{"formula": "zirconium ruthenium oxide (Zr3RuO)", "sg": "Cmcm", "xc": "the RPA on formation and cohesion (on r²SCAN's orbitals)", "RPA atomization energy per atom [eV atom⁻¹]": 6.75}
{"formula": "zirconium nitride (Zr4N3)", "sg": "C2/m", "xc": "the RPA on formation and cohesion (on r²SCAN's orbitals)", "RPA atomization energy per atom [eV atom⁻¹]": 7.07}
{"formula": "calcium cobalt boride (CaCo2B6)", "sg": "Immm", "xc": "the RPA on formation and cohesion (on r²SCAN's orbitals)", "RPA atomization energy per atom [eV atom⁻¹]": 5.15}
{"formula": "Sr-Zn compound SrZn", "sg": "Pnma", "xc": "the RPA on formation and cohesion (on r²SCAN's orbitals)", "RPA atomization energy per atom [eV atom⁻¹]": 1.49}
{"formula": "wurtzite InN", "sg": "P6_3mc", "experiment": "cohesive energy = 3.86 eV per atom (heats of formation)", "xc": "the RPA on formation and cohesion (on r²SCAN's orbitals)", "RPA atomization energy per atom [eV atom⁻¹]": 3.66}
{"formula": "zirconium titanium nitride (Zr2TiN)", "sg": "Immm", "xc": "the RPA on formation and cohesion (on r²SCAN's orbitals)", "RPA atomization energy per atom [eV atom⁻¹]": 6.28}
{"formula": "hafnium titanium carbide (Hf5TiC5)", "sg": "C2/m", "xc": "the RPA on formation and cohesion (on r²SCAN's orbitals)", "RPA atomization energy per atom [eV atom⁻¹]": 7.43}
{"formula": "TaMn", "sg": "Pm-3m", "xc": "the RPA on formation and cohesion (on r²SCAN's orbitals)", "RPA atomization energy per atom [eV atom⁻¹]": 5.49}
{"formula": "indium tin antimonide (InSnSb)", "sg": "P3m1", "xc": "the RPA on formation and cohesion (on r²SCAN's orbitals)", "RPA atomization energy per atom [eV atom⁻¹]": 2.85}
{"formula": "manganese aluminum silicide (MnAl2Si)", "sg": "P4_2/mnm", "xc": "the RPA on formation and cohesion (on r²SCAN's orbitals)", "RPA atomization energy per atom [eV atom⁻¹]": 3.59}
{"formula": "titanium nitride (Ti6N)", "sg": "P-31m", "xc": "the RPA on formation and cohesion (on r²SCAN's orbitals)", "RPA atomization energy per atom [eV atom⁻¹]": 5.17}
{"formula": "lautite (CuAsS)", "sg": "Pnma", "xc": "the RPA on formation and cohesion (on r²SCAN's orbitals)", "RPA atomization energy per atom [eV atom⁻¹]": 3.18}
{"formula": "titanium aluminum nitride (Ti2AlN)", "sg": "P6_3/mmc", "xc": "the RPA on formation and cohesion (on r²SCAN's orbitals)", "RPA atomization energy per atom [eV atom⁻¹]": 5.47}